First-principles data

Lu5TiZn6 (Immm); r2SCAN meta-GGA; bulk modulus 76 GPa
GaZnCu2Te4 (No. 82); DFT (PBEsol); bulk modulus 57 GPa
CuPd6 (No. 148); r2SCAN meta-GGA; bulk modulus 182 GPa
Mg4RhPd2Ag (R-3m); SevenNet-0 (machine-learned potential); bulk modulus 92 GPa
Cd8S5Se2Te (No. 156); Stillinger-Weber (force field); bulk modulus 57 GPa
Na3Ca3Sb2Bi (No. 189), with the lattice vectors of Na3Sr3Sb2Bi; DFT (PBEsol); bulk modulus 22 GPa
ZrLi4S4 (No. 121); r2SCAN meta-GGA; bulk modulus 26 GPa
Ni2Mg (No. 62); DFT (PBEsol); bulk modulus 129 GPa
Re5Mo3 (No. 123); PET-OMat-S (machine-learned potential); bulk modulus 302 GPa
KUF6 (R-3); HSE06 hybrid DFT (remark: doubtful); bulk modulus 10 GPa
PtRu6Rh (No. 187); PET-OMat-S (machine-learned potential); bulk modulus 284 GPa
Sc2AsSb (No. 194); MACE-MPA-0 (machine-learned potential); bulk modulus 72 GPa
Ag5Au4 (No. 139); EAM (force field); bulk modulus 122 GPa
AlCoPt (No. 62); MACE-MPA-0 (machine-learned potential); bulk modulus 184 GPa
Zn2WZr5 (No. 139), with the lattice vectors of Ti5WZn2; PET-OMAD-S (machine-learned potential); bulk modulus 229 GPa
Al4CuCo5 (No. 123); PET-OMat-S (machine-learned potential); bulk modulus 174 GPa
NiCu (No. 51); r2SCAN meta-GGA; bulk modulus 194 GPa
Rb2GeH5F (I4mm), on the lattice of Rb2SiH5F; r2SCAN meta-GGA; bulk modulus 21 GPa
AlIn5N3As3 (No. 156); PET-OMAD-S (machine-learned potential); bulk modulus 79 GPa
Sc5Sb4S (I4/mmm); r2SCAN meta-GGA; bulk modulus 74 GPa
iron palladium (No. 166); MACE-MPA-0 (machine-learned potential); bulk modulus 164 GPa
FeCaSrGeO6 (No. 131); PET-OMat-S (machine-learned potential); bulk modulus 130 GPa
AgRu4Nb3 (No. 139); DFT (PBEsol); bulk modulus 246 GPa
V2W4C3N3 (P3m1); PET-OMat-S (machine-learned potential); bulk modulus 347 GPa